Calculated properties

Crystal  Space group  System  Theory  Remark  Result
2H-WSe<sub>2</sub> (P63/mmc) with a substitutional Zr_W density of 6.7×10²⁰ cm⁻³ (4.17% of the W sublattice)  -  ordered uncharged dopants in a bulk layered crystal, r2SCAN+rVV10-optimized lattice of the undoped material, spin-orbit effects ignored  r²SCAN on r²SCAN+rVV10 geometries  not checked against measurements  doping shift ΔE<sub>v</sub> of the lowest-energy component of the split VB edge -0.564 eV; weight of the lowest split VBM level in the spectral function 11 %; doping-induced shift of the second-lowest sublevel of the split valence band edge 0.127 eV; share of the valence-band-edge spectral weight in the second-lowest split level 87 %
wurtzite ZnO  P63mc  Pd on Zn's site, charge +1, spin 3/2, about C3v symmetry, nucleus: O with 3 Zn at 2.01 to 2.02 Å and 1 Pd at 2.03 Å, 2.03 Å from the atom with the most spin, mean of 3 alike  DFT-HSE06  -  site-projected net spin of p character (PAW sphere) 0.256 electrons
reaction Cu(CH3C(O)CHC(CH2)O)(P(CH3)3)* → Cu(P(CH3)3)* + CH3C(O)CHC(CH2)O* on Al/Cu-terminated θ-CuAl2(101)  -  -  RPBE//rev-vdW-DF2  this method puts whole depositions too far uphill  Δ<sub>r</sub>E for separately adsorbed species -0.89 eV
amorphous InGaZnO_x (In/Ga/Zn molar ratio 3/2/1)  -  Zn atom (bonded to 4 O; 3.92 Å from the defect) at interstitial H (charge -1; as a hydroxyl; nearest metals Ga at 2.5 Å, In at 2.6 Å, Zn at 2.6 Å, Zn at 3.0 Å and In at 3.1 Å)  HSE06 on r²SCAN geometries  such values missed their lab check; a learned potential made the glass; it may ionize in a larger cell; metals trap two of the electrons, and in HSE06 such forms are almost never as stable as charge +1; includes a lasting rearrangement of the glass  ⁶⁷Zn quadrupole coupling constant (C_Q) -22.6 MHz